Simulation summary

bare β-Si3N4(0001), reaction Ti(NMe2)4 → Ti(NMe2)3* + NMe2* (dissociative adsorption), periodic cell with a 1.50 nm² cross section by r2SCAN+rVV10 (remark: so low a frequency is only rough) -> lower limit of the transition-state imaginary vibrational frequency 70 cm^-1
anatase TiO2(101) without adsorbates, reaction Si2Cl6 → SiCl3* + SiCl3* (dissociative adsorption; SiCl3 = trichlorosilyl), periodic cell with a 1.16 nm² cross section by r2SCAN+rVV10 (remark: so low a frequency is only rough) -> lower limit of the transition-state imaginary vibrational frequency 187 cm^-1
(2×1) dimer reconstruction of silicon (100) bearing one chemisorbed hydrogen atom on each dimer atom, reaction Si-H* + Al(acac)3 → Si-Al(acac)2* + Hacac (ligand exchange on a hydrogen-ended surface), periodic cell with a 1.18 nm² cross section by r2SCAN+rVV10 (remark: crowded by its periodic images; so low a frequency is only rough) -> lower limit of the transition-state imaginary vibrational frequency 69 cm^-1
amorphous SiO2 with 4.1 OH per nm², reaction O-H* + SiI4 → O-SiI3* + HI (first ligand exchange), 1.45 nm² cell by r2SCAN+rVV10 (remark: one patch of a glass that a learned potential made; so low a frequency is only rough) -> lower limit of the transition-state imaginary vibrational frequency 19 cm^-1
hydroxylated monoclinic HfO2(-111), with 2.3 terminal OH and 2.3 bridging OH per nm², reaction O-H* + O-WF5* → (O)2WF4* + HF (later ligand exchange; following O-H* + WF6 → O-WF5* + HF; the grafted W is bonded to two O of the surface), 1.31 nm² cell by r2SCAN+rVV10 (remark: so low a frequency is only rough) -> lower limit of the transition-state imaginary vibrational frequency 88 cm^-1
α-Al2O3(0001) hydroxylated to 15.3 bridging OH/nm², reaction O-H* + Sn(iPr)(NMe2)3 → O-Sn(iPr)(NMe2)2* + HNMe2 (first ligand exchange), periodic cell with a 1.37 nm² cross section by r2SCAN+rVV10 (remark: the saddle may be that of another motion; so low a frequency is only rough) -> lower limit of the transition-state imaginary vibrational frequency 39 cm^-1
bare W(110) surface, reaction Cl* + AlMe2* → AlMe2Cl (ligand's removal by a reducing agent's fragment; following AlMe2Cl → AlMe2* + Cl*; the grafted Al is bonded to four W of the surface), 1.13 nm² slab cell by r2SCAN+rVV10 (remark: the starting surface has a lower form) -> lower limit of the transition-state imaginary frequency 37 cm^-1
F/H-terminated AlN(10-10) (one F per surface Al, one H per surface N), etch step *NH + HI(g) → I (on 1 Al) + *NH-H (HI splitting its H-I bond), periodic slab with a lateral area of 0.93 nm² by r2SCAN+rVV10 (remark: so low a frequency is only rough) -> lower limit of the transition-state imaginary vibrational frequency 158 cm^-1